DFT results

- CsMnBiCl6 (P312), neutral Cl interstitial, 27-atom cell, from the pure elements: DFT (LDA) (remark: doubtful: it includes the strain energy of another functional's geometry) E_form -0.55 eV
- SrCo₃B₂ (P6/mmm, No. 191), V_B[0] center, relative to the pure elements, supercell of 36 atoms: DFT-HSE06 (remark: doubtful: it includes the strain energy of another functional's geometry) E_form 2.72 eV
- W2SSeTe2 (P3m1), neutral W vacancy (next to 3 S and 3 Se), 24-atom cell, from the pure elements: DFT-r2SCAN (remark: doubtful: it includes the strain energy of another functional's geometry) E_form 4.91 eV
- HgMnF6 (R-3), neutral F interstitial, 32-atom cell, from the pure elements: r2SCAN+rVV10 E_form 0.84 eV